Calculated properties

SrPt2Si2 in I4/mmm, tetragonal / r2SCAN meta-GGA / energy of formation: -0.91 eV per atom
Hf5Te4 in I4/m / r²SCAN, for the best-conducting or the mean polarisation (remark: above a zero of ε1 at 2.02 eV that is too damped to count) / energy of the lowest plasmon for the best-conducting or the mean polarisation: 18.92 eV
Hg2CdCl4 in C2/m, monoclinic / HSE06+D3 / volume: 26.4 Å³ per atom
LiThPd2As2 in P63/mmc, hexagonal / r2SCAN meta-GGA / density: 9.13 g/cm³ / cohesive energy: 4.56 eV/atom / states at Fermi level: 0.331 per eV per atom
CsAuTe in Pmma, orthorhombic / r²SCAN+rVV10 / density: 6.51 g/cm³ / energy above competing phases: -57 meV/atom / cohesive energy: 3.16 eV/atom
ThOs3C in Pm-3m, cubic / DFT (PBEsol) / resistivity at 300 K of a square wire 8 nm wide: 38.0 μΩ cm
Cu5Zn4Ga in R-3m, rhombohedral / r²SCAN, for the best-conducting or the mean polarisation / energy of the lowest plasmon for the best-conducting or the mean polarisation: 14.05 eV
Li2AuSb in F-43m, cubic / r2SCAN meta-GGA / net moment: 0.00 μB per atom
BaAg2S2 in I41/amd, tetragonal / r²SCAN with spin-orbit coupling / spin splitting at the valence edge in r2SCAN: 0.000 meV / Rashba coefficient of the valence edge in r2SCAN: 0.00 eV Å / spin splitting at the conduction edge in r2SCAN: 0.000 meV / Rashba coefficient of the conduction edge in r2SCAN: 0.00 eV Å / valley splitting of the valence edge in r2SCAN: 0.000 meV
In2Te3S2 in Cmc21 / r²SCAN+rVV10 / density: 5.16 g/cm³ / energy above competing phases: 52 meV/atom / cohesive energy: 3.13 eV/atom
Li2Be(CN2)2 in P42/mcm / HSE06 hybrid DFT / static permittivity: 5.1
Hg5O2 in P-1, triclinic / rVV10 / net moment: 0.00 μB per atom
ZrAuTl in F-43m, cubic / r2SCAN meta-GGA / bulk modulus: 114 GPa / shear modulus: 47 GPa / Young's modulus: 123 GPa
GaRhO3 in R3c, rhombohedral / r2SCAN meta-GGA / volume: 10.2 Å³ per atom
α-strontium uranate / a fit to the RPA's screening (on r²SCAN's bands) / inverse range of the screening: 1.42 Å⁻¹
ThSiS in I4/mmm / r²SCAN+rVV10, from the optical spectrum / plasma energy of the free electrons: 3.42 eV
NaSr2BiS4 in Cmmm, orthorhombic / r2SCAN meta-GGA / energy of formation: -1.68 eV per atom
LiNi2MnO4 in I4/mmm / r²SCAN+U / net moment: 0.00 μB per atom
Ta2RhSi2 in C2/m / the learned potential PET-MAD, at its own relaxed structure and not DFT's / volume in a learned potential, at its own relaxed structure: 14.96 Å³ per atom / formation energy in a learned potential, at its own relaxed structures: -0.688 eV per atom / energy above rivals in a learned potential, at its own relaxed structures: 73 meV per atom
ilmenite-type ZnGeO3 in R-3 / rev-vdW-DF2 / energy of formation: -1.69 eV per atom
TaNiAs2 in Pnma, orthorhombic / r2SCAN meta-GGA / calculated band gap: 0.00 eV
LiCaSi in P-6m2 / r²SCAN+rVV10 / volume: 20.9 Å³ per atom
MgHfS2 in P63/mmc, hexagonal / r2SCAN meta-GGA / energy of formation: -1.55 eV per atom
La2Yb in Immm, orthorhombic / PBEsol with the coupling to phonons / Sommerfeld coefficient γ: 26.16 mJ/(mol K²)
Ba2LaSbO6 in R-3, rhombohedral / DFT (PBEsol) / energy of formation: -2.69 eV per atom
BaSi8 in R-3m, rhombohedral / r2SCAN meta-GGA / net moment: 0.00 μB per atom
Nb2Tc3Fe in P4/mmm / r2SCAN meta-GGA / energy of formation: -0.18 eV per atom
SrGeS2 in P21/m, monoclinic, compare: mixture / DFT (PBEsol) / volume in PBEsol: 28.54 Å³ per atom / formation energy in PBEsol: -1.223 eV per atom
Y2ReRu3 in P63/mmc, hexagonal / DFT (PBEsol) / logarithmic mean energy of the phonons that couple: 15.0 meV / London penetration depth without defects: 83 nm / coherence length without defects: 26 nm / spread of the superconducting gap over the Fermi surface: 59 % / product of λ and the phonons' mean square energy: 229 meV²
SnGe2S3 in P3m1, trigonal / r2SCAN meta-GGA (remark: without LO-TO splitting) / top optical phonon: 363 cm⁻¹
PtTe in R-3m, rhombohedral, wavelength: 633, thickness: 10 / r²SCAN+rVV10, from the optical spectrum / plasma energy of the free electrons: 6.24 eV
Ni3PbBiS2 in R-3m, rhombohedral / DFT (PBEsol) / resistivity at 300 K: 17.2 μΩ cm